DFT results

We ran WC on tetragonal NaNbO3 (P4/mbm) and found that its CBM effective mass is 0.40 mₑ.
When ScGaAl2N4 (P-42m) (+0.75% shear strain between [001] and [100]) is calculated with DFT (PBEsol), the CBM effective mass is 0.31 mₑ.
We ran DFT (PBEsol) on KNaH2O2 (Pm) and found that its CBM effective mass is 0.48 mₑ.
When ScIn2AlO6 (R3) is calculated with DFT (PBE), the CBM effective mass is 0.32 mₑ.